Calculated properties

La6PdCu [I4/mmm] | r2SCAN | net magnetic moment μ 0.00 μ_B/atom
SrCoPH [P4/nmm, no. 129] | r2SCAN | net magnetic moment μ 0.14 μ_B/atom
Mn₄AlSiC₂ [P6̄m2, no. 187] | r2SCAN | net magnetic moment μ 0.00 μ_B/atom
Li3MnV2S6 [C2/m] | r2SCAN | net magnetic moment μ 0.67 μ_B/atom
Mn₃OF₅ [Cm, no. 8] | r2SCAN+U | net magnetic moment μ 1.00 μ_B/atom
NaLaNiH6 [P3m1] | r2SCAN | net magnetic moment μ 0.00 μ_B/atom
potassium chromium tin sulfide (KCrSnS₄) [Pm, no. 6] | r2SCAN | net magnetic moment μ 0.00 μ_B/atom
yttrium nickel carbide (Y₄Ni₁₃C₄) [Cmmm, no. 65] | r2SCAN | net magnetic moment μ 0.00 μ_B/atom
copper titanium fluoride (Cu₃TiF₈) [C222, no. 21] | r2SCAN+U | net magnetic moment μ 0.08 μ_B/atom
Li2U2ZrS6 [C2/m] | r2SCAN | net magnetic moment μ 0.55 μ_B/atom
indium rhodium oxide (In₂Rh₂O₇) [Fd3̄m, no. 227] | r2SCAN | net magnetic moment μ 0.18 μ_B/atom
bismuth aluminum ruthenium oxide (BiAlRuO₆) [P4₂nm, no. 102] | r2SCAN | net magnetic moment μ 0.00 μ_B/atom
Sc7CCl12 [R3] | r2SCAN | net magnetic moment μ 0.05 μ_B/atom
calcium nickel protactinium oxide (Ca₂NiPaO₆) [C2/m, no. 12] | r2SCAN+U | net magnetic moment μ 0.00 μ_B/atom
Co-Ni-Rh compound Co₃Ni₁₂Rh [P4/mmm, no. 123] | r2SCAN | net magnetic moment μ 0.99 μ_B/atom
Ca-Co-In compound Ca₄Co₃In₁₆ [P4/mmm, no. 123] | r2SCAN | net magnetic moment μ 0.00 μ_B/atom
magnesium nickel iron oxide (Mg₆NiFeO₈) [Pmmm, no. 47] | r2SCAN+U | net magnetic moment μ 0.00 μ_B/atom
Na₂Fe(SO₄)F₃ [P2₁/m, no. 11] | r2SCAN+U | net magnetic moment μ 0.00 μ_B/atom
FePd2F8 [C2/m] | r2SCAN+U | net magnetic moment μ 0.00 μ_B/atom
Pu₂H₄Se [R3̄m, no. 166] | r2SCAN | net magnetic moment μ 0.00 μ_B/atom
silver magnesium chloride (Ag₅MgCl₁₂) [C2/m, no. 12] | r2SCAN+rVV10 | net magnetic moment μ 0.06 μ_B/atom
Sr-La-Y compound SrLa₁₄Y [P4/mmm, no. 123] | r2SCAN | net magnetic moment μ 0.00 μ_B/atom
ZnCoGe₂O₆ [P1̄, no. 2] | r2SCAN+U | net magnetic moment μ 0.00 μ_B/atom
yttrium gallium sulfide (Y₄GaS₂) [Cmcm, no. 63] | r2SCAN | net magnetic moment μ 0.03 μ_B/atom
sodium vanadium iodide (NaVI₄) [P1̄, no. 2] | r2SCAN+U+rVV10 | net magnetic moment μ 0.33 μ_B/atom
vanadium nickel arsenide (VNiAs) [Pnma, no. 62] | r2SCAN | net magnetic moment μ 0.00 μ_B/atom
gadolinium niobium oxide (Gd₃NbO₇) [P1̄, no. 2] | r2SCAN | net magnetic moment μ 0.00 μ_B/atom
NaLiUF6 [P42nm] | r2SCAN+U | net magnetic moment μ 0.22 μ_B/atom
Co-Pd-Pt compound Co₂PdPt₃ [P4/mmm, no. 123] | r2SCAN | net magnetic moment μ 0.94 μ_B/atom
chromium aluminum germanide (CrAlGe) [F222, no. 22] | r2SCAN | net magnetic moment μ 0.18 μ_B/atom [lab value: CrAlGe (TiSi2 type, orthorhombic, Fddd): saturation moment per atom 0.138 μB (5 K, Arrott plot)]
aluminum vanadium chloride (AlVCl₆) [C2/c, no. 15] | r2SCAN+U+rVV10 | net magnetic moment μ 0.00 μ_B/atom
cesium chromium bromide (Cs₃CrBr₆) [P2₁/c, no. 14] | r2SCAN+U+rVV10 | net magnetic moment μ 0.00 μ_B/atom